Simulation summary

1. Zn3Mn5O12 (P1): GGA-PBE density 5.48 g/cm³, energy above competing phases 19 meV/atom, cohesive energy 4.61 eV/atom